We ran HSE06+D3(BJ) on an Ag-for-Hf substitution in 1T-HfTe₂ (1 in 9) and found that its density of states within about 0.4 eV of the Fermi energy is 0.231 states/eV per atom.

When InGa₄As₂Sb₃ (100) [#119] (4.3 Å film) is calculated with hybrid DFT (HSE06), the electron affinity (EA) is 3.85 eV.